Computed values

With DFT (r2SCAN), we obtain for LaLuNb2O8 (Cm) a mean electronic relative permittivity of 4.839 and a long-wavelength refractive index (mean over directions) of 2.200.

Calculations on monoclinic Pb$_{2}$MgSnTe$_{4}$ (P2/m) with hybrid DFT (HSE06) yield a theoretical smallest direct gap of 0.709 eV and a hole mass (harmonic mean over directions) of 0.071 m_e.

With SOGGA11, we obtain for tetragonal Ti$_{3}$Rh$_{2}$Pt (P4/mmm) a bulk modulus of 186 GPa.

With OFR2, we obtain for tetragonal RuCu$_{3}$Al$_{4}$ (P4/mmm) a volume of 12.9 Å³ per atom.

Calculations on cubic TaCr$_{2}$Mn (F$\bar{4}$3m) (+2.4% biaxial strain in (111), no Poisson relaxation) with DFT (r2SCAN) yield a density of states within about 0.2 eV of the Fermi level of 0.510 states/eV per atom, a mean Fermi velocity of 2.450 10⁵ m/s, an energy relative to the unstrained cell of 24.36 meV/atom and a mean in-plane stress, positive in tension of 12.06 GPa.

With DFT (r2SCAN), we obtain for monoclinic Ag$_{2}$Al$_{2}$TeS$_{3}$ (C2) a theoretical band gap of 2.07 eV.

Calculations on tetragonal Lu$_{6}$Pb$_{3}$O$_{2}$ (I4/mmm) with DFT (LDA) yield a theoretical band gap of 0.00 eV.

With rMS-RPBEl, we obtain for LiCa2BiO (P4/mmm) a hole mass (harmonic mean over directions) of 0.120 m_e.